Calculated properties

orthorhombic Sc2Pt3Si2 in Pbam, no. 55 was studied in PBE, where its maximum first-shell bond length around platinum equals 2.562 angstrom.